r2SCAN+rVV10//rev-vdW-DF2 gives adsorbed CH3CNCH3 on Al-terminated NiAl(100) (remark: the same calculation in rev-vdW-DF2 missed its lab check) a formation energy (against CH4(g), NH3(g) and H2(g)) of 1.69 eV.
RPBE//rev-vdW-DF2 predicts that atomic Si adsorbed on Al/Cu-terminated η2-CuAl(001) (axes b < c < a) (remark: the same calculation in rev-vdW-DF2 missed its lab check) has a formation energy (against SiH4(g) and H2(g)) of -0.25 eV.
RPBE//rev-vdW-DF2 gives CHOH on EtCp-precovered Ru(10-15) (1.8 EtCp/nm²) (1.69 nm² cell) (remark: the same calculation in rev-vdW-DF2 missed its lab check on clean surfaces) a formation energy (against CH4(g), H2O(g) and H2(g)) of 1.58 eV.
DD-PBE0 predicts that substitutional Cl at the O site in a-InGaZnO with In:Ga:Zn = 10:1:1 (at an O site originally bonded to In at 2.01 Å, In at 2.12 Å, In at 2.14 Å, Fermi level at the conduction band minimum, against ½Cl2 and ½O2) (remark: a learned potential made the glass; not checked against measurements; one site in one model; includes a lasting rearrangement of the glass) has a formation energy (charge +1) of 1.19 eV.
RPBE//rev-vdW-DF2 predicts that SiCl3 adsorbed on Ni-terminated δ-Ni2Si(100) (axes b < a < c) precovered with 1.9 PF3 per nm² (1.05 nm² cell) (remark: the same calculation in rev-vdW-DF2 missed its lab check on clean surfaces) has a formation energy (against HCl(g), SiH4(g) and H2(g)) of -2.55 eV and a change in adsorption energy from the clean surface (positive if weaker) of 0.25 eV.
HISS predicts that substitutional In on an Hf site near the amorphous HfO2/amorphous InGa3Zn2O8 interface (1.4 Å into the amorphous HfO2 from interface 2, at a site bonded to 6 O, Fermi level at the VBM of amorphous InGa3Zn2O8, against tetragonal In and hcp Hf) (remark: one site in one model; a hybrid's energy for a metal is a doubtful reference; not checked against measurements) has a formation energy (charge 0) of 8.19 eV and a formation energy (charge -1) of 9.58 eV.
r2SCAN+rVV10//rev-vdW-DF2 predicts that SiH2I_ad on the Si termination of tetragonal MoSi2(112) already bearing I adatoms at an areal density of 5.6 nm⁻² (1.24 nm² cell) (remark: the same calculation in rev-vdW-DF2 missed its lab check on clean surfaces; the surface itself rearranges; the layer rearranges into a higher form than its reference, and a lower one may exist; an adsorbed state may be short-lived; the search may have missed a lower arrangement of the layer) has a formation energy (against SiH4(g), HI(g) and H2(g)) of -0.92 eV and a change in adsorption energy from the clean surface (positive if weaker) of 0.90 eV.
rev-vdW-DF2 gives H atom on Cp-precovered (3.0 nm⁻²) Al/Sc-terminated Al3Sc(111) (2.03 nm² cell) (remark: this method missed its lab check on clean surfaces; the surface itself rearranges; may include a further rebuilding of the surface) a formation energy (against H2(g)) of -0.32 eV.